First-principles data

Within PBEsol, MnP-type VAs (space group Pnma) is found to have a net spin moment of 0.00 μB/atom.